Calculations on SnGeO2 (P4/nmm) with r2SCAN (remark: doubtful: it includes the strain energy of another functional's geometry) yield an energy of formation of -1.19 eV per atom.

Calculations on Ti2Sn3O10 (Cmmm) with PBEsol (remark: doubtful: it includes the strain energy of another functional's geometry) yield an energy of formation of -2.31 eV per atom.

With LDA, we obtain for Al<sub>6</sub>PAs<sub>5</sub> (P3m1, trigonal) an energy of formation of -0.49 eV per atom.

With PBE+U, we obtain for V<sub>3</sub>Sr<sub>2</sub>Ba<sub>2</sub>O<sub>10</sub> (Fmm2, orthorhombic) an energy of formation of -2.93 eV per atom.

Calculations on BiSb<sub>3</sub>SeTe<sub>5</sub> (Cm, monoclinic) with PBE+D3(BJ) yield an energy of formation of -0.13 eV per atom.

Calculations on MnTiO<sub>4</sub> (Cmmm, orthorhombic) with revPBE (remark: doubtful: it includes the strain energy of another functional's geometry) yield an energy of formation of -2.13 eV per atom.

With LDA, we obtain for In3Ga2N5 (Cm) (remark: doubtful: it includes the strain energy of another functional's geometry) an energy of formation of -0.35 eV per atom.

With PBE, we obtain for Pd<sub>9</sub>Mn<sub>2</sub>Hf (R-3m, rhombohedral) an energy of formation of -0.43 eV per atom.